Simulation summary

When an In atom (bonded to 5 O; to 6 O without the defect; 2.41 Å from the defect) at an O vacancy holding two H (charge +2; as one H on metal and a hydroxyl; the missing O was bonded to 3 In and 1 Zn; nearest metals In at 2.0 Å, In at 2.3 Å, In at 2.4 Å, Zn at 2.4 Å and Zn at 3.0 Å) in InGaZnO4 (amorphous) is calculated with LAK on r²SCAN geometries (remark: such values missed their lab check, which had only other elements; a learned potential made the glass), the ¹¹⁵In NQCC (C_Q) is -127 MHz.
We ran DFT (r2SCAN) on an In atom (bonded to 5 O; 2.93 Å from the defect) at an O vacancy (charge 0; the missing O was bonded to 1 In, 1 Ga and 2 Zn; nearest metals Zn at 1.6 Å, Ga at 1.8 Å, Zn at 1.8 Å, In at 2.9 Å and Zn at 3.4 Å) in amorphous In-Ga-Zn oxide (In:Ga:Zn = 2:1:2) (remark: such values missed their lab check, which had only other elements; a learned potential made the glass) and found that its ¹¹⁵In NQCC (C_Q) is 268 MHz and its electric-field-gradient (EFG) asymmetry η is 0.65.
We ran HSE06 on r²SCAN geometries on an In atom (bonded to 6 O; to 5 O without the defect; 3.79 Å from the defect) at interstitial H (charge -1; as H on metal; nearest metals Ga at 1.5 Å, Ga at 2.2 Å, Ga at 2.8 Å, Ga at 3.1 Å and Ga at 3.7 Å) in amorphous indium gallium oxide with an atomic In:Ga ratio of 1:2 (remark: such values missed their lab check, which had only other elements; a learned potential made the glass; usually not the lowest form at this charge; includes a lasting rearrangement of the glass) and found that its ¹¹⁵In NQCC (C_Q) is -236 MHz.
We ran HSE06 on r²SCAN geometries on an In atom (bonded to 5 O; 3.90 Å from the defect) at interstitial H (charge -1; as H on metal; nearest metals In at 1.7 Å, In at 2.4 Å, In at 3.1 Å, Zn at 3.3 Å and Zn at 3.6 Å) in amorphous In-Ga-Zn-O (In:Ga:Zn = 4:2:3) (remark: such values missed their lab check, which had only other elements; a learned potential made the glass; usually not the lowest form at this charge) and found that its ¹¹⁵In NQCC (C_Q) is -229 MHz.
When an In atom (bonded to 6 O at 2.08 to 2.31 Å) in amorphous In-Zn oxide (In:Zn = 5:1) (defect-free, quenched sample 2) is calculated with DFT (r2SCAN) (remark: such values missed their lab check, which had only other elements; a learned potential made the glass), the ¹¹⁵In NQCC (C_Q) is -286 MHz and the electric-field-gradient (EFG) asymmetry η is 0.23.
When an In atom (bonded to 5 O; to 6 O without the defect; 3.28 Å from the defect) at interstitial H (charge -1; as H on metal; nearest metals Zn at 1.7 Å, In at 1.8 Å, Zn at 3.0 Å, In at 3.2 Å and In at 3.3 Å) in amorphous indium zinc oxide with an atomic In:Zn ratio of 2:1 is calculated with LAK on r²SCAN geometries (remark: such values missed their lab check, which had only other elements; a learned potential made the glass; usually not the lowest form at this charge), the ¹¹⁵In NQCC (C_Q) is -250 MHz.
We ran DFT (r2SCAN) on an In atom (bonded to 6 O at 2.14 to 2.32 Å) in amorphous indium zinc oxide with an atomic In:Zn ratio of 1:1 (quenched, defect-free, sample ID 3) (remark: such values missed their lab check, which had only other elements; a learned potential made the glass) and found that its ¹¹⁵In NQCC (C_Q) is -102 MHz and its electric-field-gradient (EFG) asymmetry η is 0.87.
When an In atom (neighbours O at 2.13, 2.14, 2.18, 2.22 and 2.29 Å; H at 1.91 Å; nearest metal Zn at 3.09 Å; 1.91 Å from the defect) at an O vacancy holding one H (charge +1; as H on metal; the missing O was bonded to 3 In; nearest metals In at 2.0 Å, In at 2.1 Å, In at 2.2 Å, In at 3.2 Å and Ga at 3.6 Å) in amorphous In-Ga-Zn-O (In:Ga:Zn = 3:1:1) is calculated with HSE06 on r²SCAN geometries (remark: such values missed their lab check, which had only other elements; a learned potential made the glass), the ¹¹⁵In NQCC (C_Q) is -186 MHz and the electric-field-gradient (EFG) asymmetry η is 0.39.
We ran HSE06 on r²SCAN geometries on an In atom (bonded to 6 O at 2.10 to 2.31 Å) in amorphous In-Ga-Zn oxide (In:Ga:Zn = 5:1:3) (defect-free, quenched sample 3) (remark: such values missed their lab check, which had only other elements; a learned potential made the glass) and found that its ¹¹⁵In NQCC (C_Q) is -237 MHz.
When an In atom (bonded to 5 O at 2.07 to 2.36 Å) in amorphous In-Ga-Zn-O (In:Ga:Zn = 10:1:1) (quenched, defect-free, sample ID 3) is calculated with HSE06 on r²SCAN geometries (remark: such values missed their lab check, which had only other elements; a learned potential made the glass), the ¹¹⁵In NQCC (C_Q) is -137 MHz.
We ran HSE06 on r²SCAN geometries on an In atom (bonded to 5 O at 2.06 to 2.19 Å) in amorphous In-Ga-Zn oxide (In:Ga:Zn = 2:1:1) (defect-free, quenched sample 5) (remark: such values missed their lab check, which had only other elements; a learned potential made the glass) and found that its ¹¹⁵In NQCC (C_Q) is 307 MHz.
When an In atom (neighbours O at 2.04, 2.08, 2.19, 2.19 and 2.33 Å; nearest metal In at 3.17 Å; 2.91 Å from the defect) at interstitial H (charge +1; as a hydroxyl; nearest metals In at 2.6 Å, In at 2.8 Å, In at 2.9 Å, In at 3.2 Å and In at 3.3 Å) in In2O3 (amorphous) is calculated with DFT (r2SCAN) (remark: such values missed their lab check, which had only other elements; a learned potential made the glass; the sign means little, as η is near 1), the ¹¹⁵In NQCC (C_Q) is -233 MHz and the electric-field-gradient (EFG) asymmetry η is 0.98.
We ran HSE06 on r²SCAN geometries on an In atom (bonded to 6 O at 2.14 to 2.55 Å) in amorphous indium gallium oxide with an atomic In:Ga ratio of 2:1 (quenched, defect-free, sample ID 1) (remark: such values missed their lab check, which had only other elements; a learned potential made the glass) and found that its ¹¹⁵In NQCC (C_Q) is -163 MHz.
When an In atom (bonded to 6 O; 3.28 Å from the defect) at an O vacancy holding one H (charge +1; as H on metal; the missing O was bonded to 1 In and 3 Zn; nearest metals Zn at 1.9 Å, Zn at 1.9 Å, Zn at 2.5 Å, In at 2.7 Å and In at 3.3 Å) in amorphous indium zinc oxide with an atomic In:Zn ratio of 1:3 is calculated with DFT (r2SCAN) (remark: such values missed their lab check, which had only other elements; a learned potential made the glass; the structure isn't a minimum in HSE06; the sign means little, as η is near 1), the ¹¹⁵In NQCC (C_Q) is 156 MHz and the electric-field-gradient (EFG) asymmetry η is 0.90.
We ran LAK on r²SCAN geometries on an In atom (with a share of the trapped electrons; neighbours O at 2.13, 2.13, 2.22, 2.52 and 2.63 Å; nearest metal In at 3.15 Å; 1.77 Å from the defect) at an O vacancy (charge 0; the missing O was bonded to 3 In; nearest metals In at 1.8 Å, In at 1.8 Å, In at 2.1 Å, Ga at 3.6 Å and Zn at 3.7 Å) in amorphous In-Ga-Zn-O (In:Ga:Zn = 3:1:2) (remark: such values missed their lab check, which had only other elements; a learned potential made the glass) and found that its ¹¹⁵In NQCC (C_Q) is 184 MHz and its electric-field-gradient (EFG) asymmetry η is 0.80.
We ran r²SCAN with semicore states on an In atom (bonded to 5 O at 2.09 to 2.23 Å) in amorphous indium gallium oxide with an atomic In:Ga ratio of 3:1 (quenched, defect-free, sample ID 3) (remark: such values missed their lab check, which had only other elements; a learned potential made the glass) and found that its ¹¹⁵In NQCC (C_Q) is -124 MHz.